{"formula": "monoclinic K2TaNbO6", "sg": "Cm", "case": "neutral V_O (site 4 of 4), relative to the pure elements, supercell of 30 atoms", "xc": "PBEsol", "defect formation enthalpy ΔHf [eV]": 5.71}
{"formula": "tetragonal Sr4CaO5", "sg": "I4/m", "case": "(001) slab, 10.1 Å thick layer", "xc": "N12-SX", "remark": "doubtful: it includes the strain energy of another functional's geometry", "γ_surf [J/m²]": 0.56}